Calculated properties

We ran PBEsol on the (100) surface of Ba2ZnBi2 [Cmc21] (9.7 Å film) and found that its ionization potential is 3.50 eV.

When Cl6CrNaTl2(10-10) surface [P-3m1] (17.9 Å thick layer) is calculated with HSE06, the ionization potential is 7.42 eV.

We ran r2SCAN on corundum-type dititanium trioxide(11-20) surface [R-3c] (7.6 Å thick layer) and found that its ionization potential is 3.90 eV.

When the (100) surface of Zr3TiO8 [Cmmm] (10.1 Å film) is calculated with HSE06, the ionization potential is 8.15 eV.

When KLuO2(11-20) surface [R-3m] (10.1 Å thick layer) is calculated with r²SCAN+D3(BJ)-ATM, the ionization potential is 3.72 eV.

We ran r2SCAN on pyrite-type N2Si(0 0 1) surface (6.7 Å thick layer) and found that its ionization potential is 6.06 eV.

We ran HSE06 on the (11-20) surface plane of zinc monoselenide (ZnSe) [R3m] (6.0 Å thick layer) and found that its ionization potential is 6.41 eV. When ZnSe (F-43m) is measured, the ionisation energy is 6.76 eV.

When a freestanding sheet of tungsten(IV) telluride (WTe2) [P-6m2] (2-layer slab) is calculated with HISS+SOC, the ionization potential is 4.68 eV.

We ran HSE06 on Pb3SSe3Sn(0 1 0) surface [Cm] (6.4 Å thick layer) and found that its ionization potential is 4.75 eV.

We ran HISS on a S-for-F substitution (SF) in a sheet of AcBrFI (substitution level 1/9) (remark: doubtful) and found that its ionization potential is 7.44 eV.

When a freestanding sheet of Hf2Pt3S7Se3 [Cm] (layer count 1) is calculated with r²SCAN+rVV10, the ionization potential is 5.77 eV.

We ran HSE06 on Ta substituting for Mo in a sheet of MgTeMoO6 (1 in 4) and found that its ionization potential is 8.54 eV.

When Cd2S3Zn(1 0 0) surface [Pmn21] (8.0 Å thick layer) is calculated with GAM, the ionization potential is 6.14 eV.

When F6Ge2Pb(0 1 0) surface [C2/m] (6.9 Å thick layer) is calculated with r2SCAN (remark: doubtful: the cells may differ in a second way, such as a distortion that only some of them made, so their differences needn't come from the stated change), the ionization potential is 7.19 eV.

When SeSr6Te5(0 1 0) surface [C2/m] (6.9 Å thick layer) is calculated with HSE12s, the ionization potential is 4.31 eV.

When FH3K2Mg(0 1 0) surface [Immm] (10.1 Å thick layer) is calculated with HISS, the ionization potential is 4.50 eV.

When a freestanding sheet of InSbSnTe4 [R3m] (2-layer slab) is calculated with rev-vdW-DF2 (remark: doubtful), the ionization potential is 5.37 eV.

We ran PBEsol on Cd2S2SeSn(11-20) surface [P3m1] (4.0 Å thick layer) and found that its ionization potential is 5.64 eV.

We ran HSE06+D3 on a freestanding sheet of vanadium trifluoride oxide (VOF3) [Cmc21] (layer count 1) and found that its ionization potential is 11.47 eV.

We ran HSE06 on the (0 0 1) surface plane of gallium(III) antimonide (GaSb) [P42/mnm] (4.3 Å thick layer) and found that its ionization potential is 5.61 eV. Experiment gives GaSb (F-43m) an ionisation energy of 4.76 eV.

When a (110) film of SrTcO3 (about 10 Å thick (on the ordered crystal's own axes), with S for the outermost O) is calculated with HSEsol, the ionization potential is 4.98 eV.

When NiO6Y2Zn(11-20) surface [R-3] (10.9 Å thick layer) is calculated with r²SCAN+rVV10, the ionization potential is 6.64 eV.

When BiInSe3(1 0 0) surface [Pnma] (9.8 Å thick layer) is calculated with HISS, the ionization potential is 6.77 eV.

When a thin (110)-oriented layer of Al2AsP (≈8-Å-thick layer) is calculated with WC, the ionization potential is 5.58 eV.

We ran HSE06 on Cs2Sb(1 0 0) surface [Pnma] (16.0 Å thick layer) and found that its ionization potential is 1.41 eV.

We ran GAM on the (010) surface of Na2PtS2 [Immm] (9.9 Å film) and found that its ionization potential is 4.62 eV.

When BeCN2(1 0 0) surface [I-4m2] (8.9 Å thick layer) is calculated with LDA, the ionization potential is 6.17 eV.

When the (001) surface of ZnTa2O6 [P42/mnm] (13.7 Å film) is calculated with r2SCAN, the ionization potential is 7.67 eV.

We ran HSE06 on the (110) surface of CaZnSn [F-43m] (9.3 Å film) and found that its ionization potential is 3.59 eV.

When AuBa2P(11-20) surface [R-3m] (13.9 Å thick layer) is calculated with PBEsol, the ionization potential is 3.26 eV.

We ran HISS on F6RuTl(11-20) surface [R-3m] (15.5 Å thick layer) and found that its ionization potential is 10.11 eV.

We ran PBEsol+D3 on high-temperature barium metasilicate(0 0 1) surface (12.4 Å thick layer) and found that its ionization potential is 4.61 eV.